Simulation summary

Compound, Symmetry, Theory, Bulk modulus [GPa]
EuHg₇P₁₆, P6̄m2, r²SCAN+rVV10, 34